PBE gives Ti2Co2NiSi4 (space group P3m1) a DOS near EF (about ±0.2 eV) of 0.495 states/eV per atom.

PBEsol gives hexagonal InAl3C3 (space group P-6m2, hexagonal) (using the InGa3C3 cell parameters) a DOS near EF (about ±0.2 eV) of 0.309 states/eV per atom.

LDA predicts that trigonal WReS2Se2 (space group P3m1, trigonal) has a DOS near EF (about ±0.2 eV) of 0.499 states/eV per atom.

LDA predicts that trigonal ScGe2GaTe5 (space group P3m1, trigonal) (-1% (0001) biaxial strain) has a DOS near EF (about ±0.2 eV) of 0.399 states/eV per atom.